First-principles data

Compound; Space group; System; Functional; Compression modulus [GPa]
BeHg₂Zn₂S₅; C222₁; -; PET-OMAD-S (machine-learned potential); 71
RhCo₆Pt; P-6m2; -; LDA; 257
Pu4BiAs3; Pm-3m; -; PBEsol; 75
Mg₂AuAlTe₄; I-42m; constrained to the Mg₂AgAlTe₄ lattice; r2SCAN; 43